Formula & Symmetry & System & Theory & Remark & Result \\
\hline
HfZrO4 & Cmmm & interstitial Pd, with the pure elements as reservoirs & r²SCAN with HSE06 band edges & a lower state may be missing; not checked against measurements & defect formation enthalpy with the Fermi energy at midgap 3.63 eV; most stable charge state with the Fermi level at midgap 1 e \\
InAl3P4 & P-43m & Sr on In's site, an ordered alloy, with the pure elements as reservoirs & rev-vdW-DF2 with HSE06 band edges & not checked against measurements & defect formation enthalpy with the Fermi energy at midgap 0.74 eV; most stable charge state with the Fermi level at midgap -1 e \\
bixbyite Dy2O3 & - & Zr_{Dy} defect, 8a site, 6-fold coordinated by O, average neighbour distance 2.28 Å, at the chemical potentials giving the lowest formation energy, μ_Zr = -0.18 eV and μ_Dy = -1.01 eV referenced to the elements & r²SCAN with HSE06 band edges & the guest's 4f shell is frozen; not checked against measurements & defect formation enthalpy with the Fermi energy at midgap -1.46 eV \\
zinc-blende ZnS & F-43m & P on Zn's site, with the pure elements as reservoirs & r²SCAN with HSE06 band edges & not checked against measurements & defect formation enthalpy with the Fermi energy at midgap 4.20 eV; most stable charge state with the Fermi level at midgap 1 e \\
galena (PbS) & Fm-3m & Cr on Pb's site, with the pure elements as reservoirs & r²SCAN+rVV10 with HSE06 band edges & not checked against measurements & defect formation enthalpy with the Fermi energy at midgap 0.19 eV; most stable charge state with the Fermi level at midgap 1 e \\
Al7BN8 & No. 8 & Cr_{B} defect, ordered structure, atoms exchanged with the bulk elements & HSE06 & a hybrid suits this metal reservoir poorly; not checked against measurements & defect formation enthalpy with the Fermi energy at midgap 0.03 eV; most stable charge state with the Fermi level at midgap 0.00 e; charge-state +1 formation energy (E_F at the VB maximum) -1.92 eV; charge-state 0 formation energy (E_F at the VB maximum) 0.03 eV; charge-state -1 formation energy (E_F at the VB maximum) 3.01 eV; charge-state -2 formation energy (E_F at the VB maximum) 7.66 eV \\
wurtzite CdSe & - & Au_{i} defect, μ_i = μ_i(pure element) for every species & rev-vdW-DF2 with HSE06 band edges & a lower state may be missing; not checked against measurements & defect formation enthalpy with the Fermi energy at midgap 1.11 eV; most stable charge state with the Fermi level at midgap 1 e \\
HfO4Si & No. 141 & Au_{Hf} defect, μ_i = μ_i(pure element) for every species & rev-vdW-DF2 with HSE06 band edges & not checked against measurements & defect formation enthalpy with the Fermi energy at midgap 12.40 eV; most stable charge state with the Fermi level at midgap -2 e \\
cubic La2O3 & - & Pt_{La} defect, 24d site, coordinated by 6 O at 2.45 Å on average, elemental reservoirs & r²SCAN with HSE06 band edges & not checked against measurements & defect formation enthalpy with the Fermi energy at midgap 9.12 eV; most stable charge state with the Fermi level at midgap -1 e \\
fluorite CeO2 & - & Rh_{Ce} defect, μ_i = μ_i(pure element) for every species & rev-vdW-DF2 with HSE06 band edges & not checked against measurements & defect formation enthalpy with the Fermi energy at midgap 10.97 eV; most stable charge state with the Fermi level at midgap 1 e \\
Ga7AlAs8 & F-43m & interstitial Si, an ordered alloy, with the pure elements as reservoirs & HSE06 & a lower state may be missing; not checked against measurements & defect formation enthalpy with the Fermi energy at midgap 3.94 eV; most stable charge state with the Fermi level at midgap 2 e; charge-state +2 formation energy (E_F at the VB maximum) 2.45 eV; charge-state 0 formation energy (E_F at the VB maximum) 4.27 eV \\
YAG (Al5O12Y3) & - & Pd_{i} defect, μ_i = μ_i(pure element) for every species & HSE06 & a lower state may be missing; a hybrid suits this metal reservoir poorly; not checked against measurements & defect formation enthalpy with the Fermi energy at midgap 5.63 eV; most stable charge state with the Fermi level at midgap 1 e; charge-state +4 formation energy (E_F at the VB maximum) -1.34 eV; charge-state +3 formation energy (E_F at the VB maximum) -0.85 eV; charge-state +2 formation energy (E_F at the VB maximum) -0.11 eV; charge-state +1 formation energy (E_F at the VB maximum) 2.49 eV \\
cubic O3SrTi & No. 221 & Cd_{Sr} defect, μ_i = μ_i(pure element) for every species & HSE06 & not checked against measurements & defect formation enthalpy with the Fermi energy at midgap 5.16 eV; most stable charge state with the Fermi level at midgap 0.00 e; charge-state +2 formation energy (E_F at the VB maximum) 3.62 eV; charge-state 0 formation energy (E_F at the VB maximum) 5.16 eV \\
rhombohedral Bi2Se3 & R-3m & Gd on Bi's site, with the pure elements as reservoirs & r²SCAN+rVV10 with HSE06 band edges & the guest's 4f shell is frozen; not checked against measurements & defect formation enthalpy with the Fermi energy at midgap -4.15 eV; most stable charge state with the Fermi level at midgap 0.00 e \\
CN4Si2 & No. 41 & Nb_{C} defect, μ_i = μ_i(pure element) for every species & r²SCAN with HSE06 band edges & not converged with the cell's size; not checked against measurements & defect formation enthalpy with the Fermi energy at midgap 1.16 eV; most stable charge state with the Fermi level at midgap 1 e \\
Zn2SnO4 & P4122 & Pd on Zn's site, on the 4a site with 6 O neighbours at a mean 2.13 Å, with the pure elements as reservoirs & r²SCAN with HSE06 band edges & not checked against measurements & defect formation enthalpy with the Fermi energy at midgap 2.31 eV; most stable charge state with the Fermi level at midgap 2 e \\
α-GeSe & Pnma & Cd on Ge's site, with the pure elements as reservoirs & HSE06 & not checked against measurements & defect formation enthalpy with the Fermi energy at midgap -0.27 eV; most stable charge state with the Fermi level at midgap 0.00 e; charge-state 0 formation energy (E_F at the VB maximum) -0.27 eV; charge-state -1 formation energy (E_F at the VB maximum) 0.89 eV; charge-state -2 formation energy (E_F at the VB maximum) 2.12 eV \\
MgAl2O4 spinel & Fd-3m & Sc on Mg's site, with the pure elements as reservoirs & HSE06 & a hybrid suits this metal reservoir poorly; not checked against measurements & defect formation enthalpy with the Fermi energy at midgap -1.45 eV; most stable charge state with the Fermi level at midgap 1 e; charge-state +1 formation energy (E_F at the VB maximum) -5.04 eV; charge-state 0 formation energy (E_F at the VB maximum) 1.78 eV \\
CaF2 & No. 225 & Ag_{i} defect, μ_i = μ_i(pure element) for every species & HSE06 & a lower state may be missing; not checked against measurements & defect formation enthalpy with the Fermi energy at midgap 3.30 eV; most stable charge state with the Fermi level at midgap 1 e; charge-state +2 formation energy (E_F at the VB maximum) -2.98 eV; charge-state +1 formation energy (E_F at the VB maximum) -1.42 eV \\
B4C & Cm & interstitial Pt, with the pure elements as reservoirs & rev-vdW-DF2 with HSE06 band edges & a lower state may be missing; not checked against measurements & defect formation enthalpy with the Fermi energy at midgap 6.48 eV; most stable charge state with the Fermi level at midgap 0.00 e \\
Ge4S3Se & No. 2 & Pd_{i} defect, ordered structure, atoms exchanged with the bulk elements & r²SCAN+rVV10 with HSE06 band edges & a lower state may be missing; not checked against measurements & defect formation enthalpy with the Fermi energy at midgap 0.39 eV; most stable charge state with the Fermi level at midgap 0.00 e \\
zircon-type O4SiZr & - & W_{Si} defect, μ_i = μ_i(pure element) for every species & r²SCAN with HSE06 band edges & not checked against measurements & defect formation enthalpy with the Fermi energy at midgap 4.71 eV; most stable charge state with the Fermi level at midgap 2 e \\
rhombohedral Bi2Te3 & R-3m & Zr on Bi's site, with the pure elements as reservoirs & rev-vdW-DF2 with HSE06 band edges & not checked against measurements & defect formation enthalpy with the Fermi energy at midgap -1.50 eV; most stable charge state with the Fermi level at midgap 1 e \\
Al4Sb3As & P-43m & Ga on Al's site, an ordered alloy, with the pure elements as reservoirs & r²SCAN+rVV10 with HSE06 band edges & not checked against measurements & defect formation enthalpy with the Fermi energy at midgap 0.16 eV; most stable charge state with the Fermi level at midgap 0.00 e \\
MgSe4Zn3 & No. 215 & H_{i} defect, ordered structure, atoms exchanged with the bulk elements & HSE06 & a lower state may be missing; not checked against measurements & defect formation enthalpy with the Fermi energy at midgap 1.16 eV; most stable charge state with the Fermi level at midgap 1 e; charge-state +1 formation energy (E_F at the VB maximum) -0.16 eV; charge-state -1 formation energy (E_F at the VB maximum) 3.44 eV \\
Al3As4In & No. 215 & Pt_{i} defect, ordered structure, atoms exchanged with the bulk elements & HSE06 & a lower state may be missing; a hybrid suits this metal reservoir poorly; not checked against measurements & defect formation enthalpy with the Fermi energy at midgap 1.00 eV; most stable charge state with the Fermi level at midgap 0.00 e; charge-state +1 formation energy (E_F at the VB maximum) 0.60 eV; charge-state 0 formation energy (E_F at the VB maximum) 1.00 eV; charge-state -1 formation energy (E_F at the VB maximum) 3.12 eV \\
BiSbTe3 & No. 10 & C_{Te} defect, ordered alloy, 1a site coordinated by 4 Sb and 2 Bi at an average distance of 3.21 Å, chemical potentials set to those of the pure elements & HSE06 & an unsure finite-size correction; not checked against measurements & defect formation enthalpy with the Fermi energy at midgap 4.43 eV; most stable charge state with the Fermi level at midgap -2 e; charge-state -2 formation energy (E_F at the VB maximum) 5.07 eV \\
zinc-blende AlP & F-43m & I on P's site, with the pure elements as reservoirs & HSE06 & not checked against measurements & defect formation enthalpy with the Fermi energy at midgap 1.85 eV; most stable charge state with the Fermi level at midgap 2 e; charge-state +2 formation energy (E_F at the VB maximum) -0.44 eV; charge-state +1 formation energy (E_F at the VB maximum) 1.46 eV; charge-state 0 formation energy (E_F at the VB maximum) 3.57 eV \\
α-As2Se3 & - & Co_{i} defect, μ_i = μ_i(pure element) for every species & r²SCAN+rVV10 with HSE06 band edges & a lower state may be missing; not checked against measurements & defect formation enthalpy with the Fermi energy at midgap 0.46 eV; most stable charge state with the Fermi level at midgap 1 e \\
AlInP2 & No. 115 & Sb_{P} defect, μ_i = μ_i(pure element) for every species & rev-vdW-DF2 with HSE06 band edges & not checked against measurements & defect formation enthalpy with the Fermi energy at midgap 1.12 eV; most stable charge state with the Fermi level at midgap 0.00 e \\
InSb-I & - & Gd_{In} defect, μ_i = μ_i(pure element) for every species & rev-vdW-DF2 with HSE06 band edges & an unsure finite-size correction; the guest's 4f shell is frozen; not checked against measurements & defect formation enthalpy with the Fermi energy at midgap -0.36 eV; most stable charge state with the Fermi level at midgap 0.00 e \\
AlGa3P4 & No. 215 & Pd_{Al} defect, ordered structure, atoms exchanged with the bulk elements & r²SCAN with HSE06 band edges & not checked against measurements & defect formation enthalpy with the Fermi energy at midgap 2.46 eV; most stable charge state with the Fermi level at midgap -1 e \\